Task: estimate the RPBE result for the (001) facet of La2AlGe in Amm2, orthorhombic (remark: on the first side of (001), C next to Al and La, O to La).
Answer: DFT-RPBE CO2 dissociation barrier relative to the adsorbed molecule 0.52 eV and CO2 dissociation TS energy (RPBE) -1.25 eV

Q: What does RPBE give for the (0001) facet of Li6Al in R-3m, rhombohedral (remark: on (0001), next to Li)?
A: The DFT-RPBE CO2 dissociation barrier relative to the adsorbed molecule is 0.79 eV, the dissociative chemisorption energy of CO2 with fragments on neighbouring sites at the RPBE level is -1.69 eV and the CO2 dissociation TS energy (RPBE) is -1.47 eV.

Task: estimate the RPBE result for the (101) surface of CaRhCu in Pnma (remark: on (101), C next to Ca and Rh, O to Ca and Cu).
Answer: DFT-RPBE CO2 dissociation barrier relative to the adsorbed molecule 1.10 eV and CO2 dissociation TS energy (RPBE) -0.85 eV

Task: estimate the RPBE result for the (100) facet of sulvanite-type copper tantalum telluride (remark: on (100), C next to Cu, O to Cu and Te).
Answer: DFT-RPBE CO2 dissociation barrier relative to the adsorbed molecule 2.78 eV, RPBE energy barrier for dissociative chemisorption of CO2(g) 2.69 eV, dissociative chemisorption energy of CO2 with fragments on neighbouring sites at the RPBE level 2.09 eV and CO2 dissociation TS energy (RPBE) 2.69 eV